Calculated properties

isolated Ag atom on a suspended pristine 1T-ZrS₂ monolayer, at its adsorption site / r²SCAN+rVV10 (remark: this method missed its lab check) / out-of-plane distance from the centre plane of the sheet 2.56 angstrom
vacant O site near the interface of SiO₂ on the (001) surface of Si₀.₅Ge₀.₅ strained to Si, 0.7 Å from interface 2 in a-SiO₂, coordinated by 2 Si / DFT-r2SCAN (remark: one site in one model; one charge is only metastable; includes a wider rearrangement of the stack; the carrier is trapped on other atoms nearby; not converged with the cell's size; the same calculation in HSE06 missed its lab check) / E_t − E_v (0/-2), Si₀.₅Ge₀.₅ 1.24 eV / E_t − E_v (-1/-2), Si₀.₅Ge₀.₅ 0.64 eV
first transition state for Si-N bond cleavage in the silicon nitride cluster model Si(NH₂)F₂-NHSiH₃ by H₃PO₄ in water, 3 further explicit waters, etchant at 1 mol/L, associative path; at this point: Si-O forms / ωB97M-V/SMD//B3LYP-D4 (remark: the vibrations don't confirm a saddle) / Wiberg index of the scissile Si–N bond to the leaving group 0.90 / IAO-derived charge of the silicon center 2.01 e / IAO-derived partial atomic charge on the N being displaced -1.21 e / forming-bond Si–O Wiberg index 0.03
the aqueous cleavage of the B-O bond of [B(OH)F2-OSiH3]⁻ (a cluster model of borosilicate glass) by HF, 3 further explicit waters, etchant at 1 mol/L, dissociative path / ωB97M-V/SMD//B3LYP-D4 (remark: this method missed its lab check; no saddle was found, so a constrained structure stands in for it) / Gibbs energy at 25 °C of the second transition state, where the boron–fluorine bond forms, referenced to infinitely separated reactants 73.4 kJ mol⁻¹
an isolated pair of neutral Te and Xe atoms, lowest electronic state found / scalar-relativistic r²SCAN / E(next) − E(lowest) for the electron configurations found at R = 0.35 Å 0.85 eV / E(next) − E(lowest) for the electron configurations found at R = 0.4 Å 0.58 eV / E(next) − E(lowest) for the electron configurations found at R = 0.6 Å 0.35 eV / E(next) − E(lowest) for the electron configurations found at R = 0.7 Å 0.78 eV / E(next) − E(lowest) for the electron configurations found at R = 0.8 Å 0.38 eV / E(next) − E(lowest) for the electron configurations found at R = 0.9 Å 0.12 eV
diamond-cubic germanium (space group No. 227), substitutional vanadium atom, charge state -1, 2 unpaired electrons, free-carrier scattering neglected, defect concentration 1 × 10²⁰ cm⁻³ / r²SCAN + T-matrix and Boltzmann transport (remark: this method missed its lab check on dopants that give free carriers; leaves out scattering by the defect's spin or reorientation) / ⟨τ_ph-def⁻¹⟩ at 0.5 THz 0.063 ns⁻¹ / ⟨τ_ph-def⁻¹⟩ at 1 THz 1.2 ns⁻¹ / ⟨τ_ph-def⁻¹⟩ at 1.5 THz 11 ns⁻¹ / ⟨τ_ph-def⁻¹⟩ at 2 THz 90 ns⁻¹ / ⟨τ_ph-def⁻¹⟩ at 3 THz 53 ns⁻¹ / ⟨τ_ph-def⁻¹⟩ at 4 THz 9.0 ns⁻¹
gaseous IrHF2, name: difluorohydridoiridium / PBE0-D3(BJ)//ωB97X-D3(BJ) (remark: the singlet is spin-contaminated, so the true gap is probably about twice this) / singlet–triplet splitting ΔE_ST (singlet minus triplet, no ZPE) 0.30 eV
pair of neutral H and V atoms in vacuum, collision: head-on, energy: CM frame, electronic state: lowest found / scalar-relativistic Hartree-Fock (remark: not checked against measurements) / r_min(E = 1000 eV) 0.1445 angstrom / r_min(E = 3000 eV) 0.0697 angstrom